compound & symmetry & theory & volume [Å³ per atom] \\
\hline
Cr7Ge & Pmma, orthorhombic & r2SCAN & 13.1 \\
antiperovskite Fe3ZnN & - & revTPSS & 10.5 \\
La2NiInO6 & P2_1/c, monoclinic & r2SCAN+U & 13.0 \\
CuAuGe & P4/nmm, tetragonal & r2SCAN & 16.0 \\
TiCu3Au2 & C2/m, monoclinic & r2SCAN & 14.2 \\
TlPb2BiO4 & Cmm2, orthorhombic & r2SCAN+rVV10 & 19.9 \\
AgSbTe & Pnma, orthorhombic & r2SCAN+rVV10 & 32.6 \\
KNaTiF6 & P6_3mc, hexagonal & r2SCAN & 17.2 \\